r2SCAN+rVV10 predicts that F2 adsorbate on non-crystalline SiO2 with an areal density of 4.1 OH groups per nm² (intact molecule, surface coverage 0.69 nm^-2) (remark: one small patch, and a learned potential made the glass; the surface is metastable, as it has a lower form; at best metastable, as a reacted form is lower in r2SCAN+rVV10) has a surface deformation energy of 0.11 eV, an adsorbate strain energy (distortion/interaction analysis) of 0.22 eV, an interaction energy of adsorbate and substrate frozen in their adsorbed geometries of -0.66 eV, an adsorption energy contribution from nonlocal vdW correlation of -0.09 eV, a zero-point energy change upon adsorption (ΔZPE) of 0.03 eV and an ω_max of the adsorbate (harmonic) of 646 cm⁻¹.